First-principles data

Compound	Space group	Theory	Color coordinate L*	a* coordinate in CIELAB color space	b*	CIELAB chroma
Mg₄Ta₃NbN₈	#166	r2SCAN meta-GGA	49	44	-13	46
Ta₂Tc	#139	r2SCAN meta-GGA	80	1	-1	2
Zr₁₂InSn₃	#123	r2SCAN meta-GGA	77	1	-3	3
MgNiAl₅	#123	r2SCAN meta-GGA	88	-2	4	5
Sr₄Pd₃Ge	#25	r2SCAN meta-GGA	74	-4	9	10
Ba₃Mg₂Au₄Zn₂	#164	r2SCAN meta-GGA	84	0.00	-3	3
Ni₅Ga₂Al	#139	r2SCAN meta-GGA	80	-1	14	14
Y10Ge3Bi3	P-62m	r2SCAN meta-GGA	71	5	-2	5
Sr2AuIn	P21/m	r2SCAN meta-GGA	83	-4	19	19
Mg₂Pd₄Cu₃	#12	r2SCAN meta-GGA	81	0.00	4	4
Y4AlSe2S	P2/m	r2SCAN meta-GGA	68	3	5	6
Y₄AsS₃	#221	r2SCAN meta-GGA	64	37	42	56
La₃Zn₃Al₂	#63	r2SCAN meta-GGA	82	0.00	0.00	0.00
ScPd₅Zn₄	#123	r2SCAN meta-GGA	78	4	8	9
YSc₃Au₂	#26	r2SCAN meta-GGA	74	5	1	5
CaPdPtAl2	P4/nmm	r2SCAN meta-GGA	85	1	6	6